Calculated properties

Zn4TeS3 (space group P-43m, cubic) by r²SCAN → clamped-ion permittivity ε_∞ computed with the r2SCAN functional 6.08
CaHgO2 (space group R-3m) by r²SCAN → clamped-ion permittivity ε_∞ computed with the r2SCAN functional 3.92
CsMg2P3O10 (space group Pbcn, orthorhombic) by r²SCAN → clamped-ion permittivity ε_∞ computed with the r2SCAN functional 2.33
Cu2GaAlSe2S2 (space group C2, monoclinic) by r²SCAN → clamped-ion permittivity ε_∞ computed with the r2SCAN functional 7.31
Cu2ZnGeS4 (space group Pc) by r²SCAN → clamped-ion permittivity ε_∞ computed with the r2SCAN functional 7.83 [experiment: Cu2ZnGeS4 (phase not stated): electronic permittivity = 6.3 (Sellmeier extrapolation to infinite wavelength, spectroscopic ellipsometry)]
Na3Sr3GaAs4 (space group P6_3mc, hexagonal) by r²SCAN → clamped-ion permittivity ε_∞ computed with the r2SCAN functional 7.33
Rb2SiAs2 (space group Ibam, orthorhombic) by r²SCAN → clamped-ion permittivity ε_∞ computed with the r2SCAN functional 5.48
Al2Sn2O7 (space group C2/c, monoclinic) by r²SCAN → clamped-ion permittivity ε_∞ computed with the r2SCAN functional 3.23
InAsO3 (space group R3m) by r²SCAN → clamped-ion permittivity ε_∞ computed with the r2SCAN functional 3.54
Mg4Sb2O9 (space group P-3c1, trigonal) by r²SCAN → clamped-ion permittivity ε_∞ computed with the r2SCAN functional 3.35
Mg4TeSe3 (space group P-43m, cubic) by r²SCAN → clamped-ion permittivity ε_∞ computed with the r2SCAN functional 4.46
Cd2Si2As3P (space group C2, monoclinic) by r²SCAN → clamped-ion permittivity ε_∞ computed with the r2SCAN functional 10.81